[revPBE+D3(BJ)] ordered Al₀.₅Ga₀.₅As (space group Cm), substitutional mercury on the gallium site (Hg_Ga) (site 3 of 3), 1/9 substitution (remark: doubtful): total magnetization of the cell = 0.234 μ_B, maximum local spin moment = 0.030 μ_B
[PBE] ScB₃O₆ (space group C2), substitutional lead on the scandium site (Pb_Sc), 1/4 substitution: total magnetization of the cell = 1 μ_B, maximum local spin moment = 0.145 μ_B
[PBEsol] loellingite FeAs₂, substitutional germanium on the arsenic site (Ge_As), 1/16 substitution (remark: doubtful): total magnetization of the cell = 0.383 μ_B, maximum local spin moment = 0.088 μ_B
[r2SCAN] ordered GaP₀.₆As₀.₂Sb₀.₂ (space group Cm), neutral vacant phosphorus site (Va_P) (site 2 of 3), 30-atom host supercell (remark: doubtful): total magnetization of the cell = 1.001 μ_B, maximum local spin moment = 0.136 μ_B
[RPBE] Al₆As₅Sb (space group P3m1), substitutional germanium on the arsenic site (Ge_As) (site 2 of 5), 5% Ge-doped (remark: doubtful: the moment doesn't fit the electron count, so bands are partly filled on this k-mesh): total magnetization of the cell = 0.555 μ_B, maximum local spin moment = 0.087 μ_B
[r²SCAN+D3(BJ)-ATM] SrBiO₂Cl (space group Cmcm), substitutional selenium on the chlorine site (Se_Cl), 16.7% Se-doped: total magnetization of the cell = 1 μ_B, maximum local spin moment = 0.519 μ_B
[PBE] ordered Sc₀.₅In₀.₅N (space group R-3m), substitutional zirconium on the indium site (Zr_In), +1.6% biaxial strain in the (0001) plane (cubic {111}), 1 in 7 substituted (remark: doubtful): total magnetization of the cell = 0.281 μ_B, maximum local spin moment = 0.054 μ_B
[SCAN] PbB₂SnO₆ (space group R-3), neutral vacant boron site (Va_B), 40-atom host supercell: total magnetization of the cell = 1 μ_B, maximum local spin moment = 0.194 μ_B